DFT results

## Cr2RhPt (Cmmm)
MACE-MPA-0 (machine-learned potential) results
remark: not the ground state; without LO-TO splitting
highest phonon wavenumber at q = 0 (without LO–TO splitting): 228 cm^-1

## Ti2CrIr2NiGa2 (P-4m2)
r²SCAN results
remark: doubtful; without LO-TO splitting
highest phonon wavenumber at q = 0 (without LO–TO splitting): 295 cm^-1

## Ti2Nb3Ru5 (P4/mmm)
PBEsol results
remark: without LO-TO splitting
highest phonon wavenumber at q = 0 (without LO–TO splitting): 292 cm^-1

## Mn3FeNi12 (Im-3m)
MACE-MPA-0 (machine-learned potential) results
remark: without LO-TO splitting
highest phonon wavenumber at q = 0 (without LO–TO splitting): 269 cm^-1

## Ti3NbRu2 (P4/mmm)
HSE06 results
remark: without LO-TO splitting
highest phonon wavenumber at q = 0 (without LO–TO splitting): 371 cm^-1

## V2TaC2 (C2/c)
PBEsol results
remark: without LO-TO splitting
highest phonon wavenumber at q = 0 (without LO–TO splitting): 735 cm^-1

## Fe2PtCo3Ir2 (Pmmm)
MACE-MPA-0 (machine-learned potential) results
remark: without LO-TO splitting
highest phonon wavenumber at q = 0 (without LO–TO splitting): 227 cm^-1

## Cs5AgAs2 (R-3m)
WC results
remark: without LO-TO splitting
highest phonon wavenumber at q = 0 (without LO–TO splitting): 209 cm^-1